- SrAc2S2H4 (space group I4/mmm): SevenNet-0 (machine-learned potential) elastic constant C44 34.92 GPa, Poisson's ratio (Hill average) 0.274, longitudinal speed of sound in a polycrystal 4.315 km/s, transverse speed of sound in a polycrystal 2.408 km/s, elastic Debye temperature 298.2 K
- Ga2Al5As5Sb2 (space group R3m): PET-OMat-S (machine-learned potential) elastic constant C44 32.09 GPa, Poisson's ratio (Hill average) 0.249, Vickers hardness (empirical estimate) 5.445 GPa, longitudinal speed of sound in a polycrystal 5.072 km/s, transverse speed of sound in a polycrystal 2.933 km/s, elastic Debye temperature 330.4 K
- NaScCuAgCl6 (space group R3): PBEsol elastic constant C44 9.67 GPa, highest zone-centre vibration of the computed cell 304.7 cm⁻¹, Poisson's ratio (Hill average) 0.352, longitudinal speed of sound in a polycrystal 3.688 km/s, transverse speed of sound in a polycrystal 1.763 km/s, elastic Debye temperature 208.8 K
- HfV2B6 (space group #191): MACE-MPA-0 (machine-learned potential) elastic constant C44 228.3 GPa, Poisson's ratio (Hill average) 0.184, longitudinal speed of sound in a polycrystal 8.816 km/s, transverse speed of sound in a polycrystal 5.486 km/s, elastic Debye temperature 879.7 K
- SrZnPt2Sn (space group #119): PET-MAD-S 1.6 (machine-learned potential) elastic constant C44 34.25 GPa, Poisson's ratio (Hill average) 0.366, longitudinal speed of sound in a polycrystal 3.561 km/s, transverse speed of sound in a polycrystal 1.637 km/s, elastic Debye temperature 197.4 K
- Cd2MgSTe2 (space group #156): PET-OMat-S (machine-learned potential) elastic constant C44 10.43 GPa, Poisson's ratio (Hill average) 0.350, longitudinal speed of sound in a polycrystal 3.487 km/s, transverse speed of sound in a polycrystal 1.676 km/s, elastic Debye temperature 176.4 K
- TiZrTa2Si2 (space group #107): PET-OMAD-S (machine-learned potential) elastic constant C44 71.16 GPa, Poisson's ratio (Hill average) 0.359
- NaLi2LaBi2 (space group P-3m1): PET-OMat-S (machine-learned potential) elastic constant C44 27.58 GPa, Poisson's ratio (Hill average) 0.189, longitudinal speed of sound in a polycrystal 3.270 km/s, transverse speed of sound in a polycrystal 2.026 km/s, elastic Debye temperature 223.6 K